- MgSe2Zn (#160), point defect Ga_Mg, substituted fraction x = 1/7: GGA-PBE a-axis length 4.146 Å, c lattice constant 20.52 Å, average nearest-neighbor distance at the 4-coordinate dopant site 2.607 Å, atomic volume change ΔΩ/Ω_0 0.763 %